Simulation summary

Formula	Space group	Theory	Enthalpy of formation [eV per atom]
Zr4AuGa	P4/mcc	r²SCAN	-0.46
cesium potassium thallium fluoride (Cs2KTlF6)	#225	r²SCAN	-2.69
titanium gallium germanide (Ti6GaGe)	#187	r²SCAN	-0.40
manganese aluminum oxide (MnAlO3)	#2	r2SCAN+U	-2.66
KAlH2	Cmcm	r²SCAN	-0.25
Li6Te2S	I4/mmm	r²SCAN	-1.26
rhodium zinc germanide (RhZn2Ge2)	#12	r²SCAN	-0.12
Ba3SrBi2O9	P-3m1	r²SCAN	-2.17